Computed values

| Crystal | Symmetry | Case | Theory | Remark | Result |
|---|---|---|---|---|---|
| L10 NiFe | P4/mmm | +1.5% biaxial strain in the (100) plane | EAM (force field) | - | E_strain 4.445 meV/atom; average in-plane stress (σxx + σyy)/2 (tensile > 0) 4.072 GPa |
| ordered AlAs0.8Sb0.2 | I-4m2 | under biaxial strain of +1% in the (001) plane, other dimensions fixed | GFN1-xTB (tight binding) | - | E_strain 1.990 meV/atom; average in-plane stress (σxx + σyy)/2 (tensile > 0) 1.379 GPa |
| ordered Ga0.2Al0.8P | I-4m2 | (001)-plane biaxial strain: +1% | GGA-PBE | - | E_strain 1.599 meV/atom; average in-plane stress (σxx + σyy)/2 (tensile > 0) 1.250 GPa |
| β-NaS | P6_3/mmc | [0001] axis strained uniaxially by +0.5% | GGA-PBE | - | E_strain 0.075 meV/atom; σ_uniaxial (tensile > 0) 0.242 GPa |
| BaTeSe | Fmmm | (010)-plane biaxial strain: -1% | PET-OMat-S (machine-learned potential) | - | E_strain 1.802 meV/atom; average in-plane stress (σxx + σyy)/2 (tensile > 0) -0.804 GPa |
| AgCuAl | P3m1 | [0001] axis strained uniaxially by +2.4% | EAM (force field) | - | E_strain 3.821 meV/atom; σ_uniaxial (tensile > 0) 3.286 GPa |
| β′-AgZn | Pm-3m | (001)-plane biaxial strain: -1.5% | GGA-PBEsol | doubtful | E_strain 2.034 meV/atom |
| ordered CdS0.25Se0.5Te0.25 | Pm | (001)-plane biaxial strain: +1% | GGA-PBEsol | - | E_strain 1.027 meV/atom; average in-plane stress (σxx + σyy)/2 (tensile > 0) 0.688 GPa |
| ordered Al0.5Ga1.5O3 | R3 | (10-10)-plane biaxial strain: -1.6% | GFN1-xTB (tight binding) | - | E_strain 3.438 meV/atom; average in-plane stress (σxx + σyy)/2 (tensile > 0) -3.441 GPa |
| ordered GeS0.25Se0.75 | Pm | under biaxial strain of +1% in the (001) plane, other dimensions fixed | rev-vdW-DF2 | - | E_strain 1.211 meV/atom; average in-plane stress (σxx + σyy)/2 (tensile > 0) 0.945 GPa |
| NbTi3O8 | Pmm2 | -2.4% biaxial strain in the (010) plane | r²SCAN | - | E_strain 13.10 meV/atom; average in-plane stress (σxx + σyy)/2 (tensile > 0) -4.820 GPa |
| Zr2FeB2 | P4/mbm | +1.2% shear, axes [001] and [100] | MACE-MPA-0 (machine-learned potential) | - | E_strain 0.636 meV/atom; shear stress component 1.343 GPa |
| ordered Sn0.5Ge0.125Si0.375 | Pmm2 | (010)-plane biaxial strain: +2.4% | PET-OMat-S (machine-learned potential) | - | E_strain 10.28 meV/atom; average in-plane stress (σxx + σyy)/2 (tensile > 0) 2.390 GPa |
| Al2PAs | R3m | -1.5% uniaxial strain along [1-100] | r2SCAN+D3(BJ) | - | E_strain 1.950 meV/atom; σ_uniaxial (tensile > 0) -1.933 GPa |
| ordered W0.5Mo0.5S0.75Se1.25 | P3m1 | (0001)-plane biaxial strain: -0.75% | PET-OMat-S+D3(BJ) (machine-learned potential) | - | E_strain 1.553 meV/atom; average in-plane stress (σxx + σyy)/2 (tensile > 0) -1.785 GPa |
| Zn6STe5 | Cm | (010)-plane biaxial strain: -1% | Stillinger-Weber (force field) | - | E_strain 1.737 meV/atom; average in-plane stress (σxx + σyy)/2 (tensile > 0) -1.047 GPa |